First-principles data

## monoclinic HfO$_2$, substitutional nitrogen on the oxygen site paired with substitutional zirconium on the hafnium site (NO–ZrHf), charge 0, spin 1/2, on the O site with 3 Hf at a mean 2.08 Å, about C1 symmetry, nucleus: Hf with 6 O at 2.04 to 2.23 Å and 1 N at 2.10 Å, 2.1 Å from the atom with the most spin
PBEsol on HSE06 geometries results
remark: this charge is never the stable one; the isotropic part lacks core polarization
¹⁷⁷Hf isotropic hyperfine parameter a$_{iso}$: -20.5 MHz
axial part (A∥ − A$_{iso}$)/2 of the ¹⁷⁷Hf hyperfine tensor: -0.65 MHz